SiO2(101) (α-cristobalite, 4.9 single silanols/nm²), band of the symmetric Al-C stretch of CH3 bonded to Al (one mode per cell) at the reacting site after the step O-SiMe3* + AlMe3 → O-AlMe2* + SiMe4 (earlier: SiMe3(NMe2) binds at O-H and loses NMe2 as HNMe2), A_cell = 1.6 nm² by r²SCAN+rVV10 (remark: such values missed their lab check in r2SCAN+rVV10; the product may have lower forms; less sure, as it couples to atoms that were held) → ω_harm 544 cm⁻¹, harmonic vibrational frequency upon H-to-D isotopic substitution 489 cm⁻¹